Calculations on a neutral vacant O site (site 4 of 5) in GeO7SiY2 [Cm] (33-atom cell) with PBE0@PBE yield a calculated maximum gap around the Fermi energy of 5.737 eV and a calculated highest occupied to lowest unoccupied eigenvalue gap of 5.737 eV. Calculations on a neutral vacant Zn site in O3SiZn [R32] (40-atom cell, from the pure elements) with PBE (remark: doubtful: it includes the strain energy of another functional's geometry) yield a defect formation enthalpy ΔH_f of 4.1 eV.